First-principles data

With PET-MAD-S 1.6 (machine-learned potential), we obtain for Ga substituting for In (next to 2 Ir) in BaIrIn4 [Pmma] (1 in 16) a substitution energy of -0.32 eV.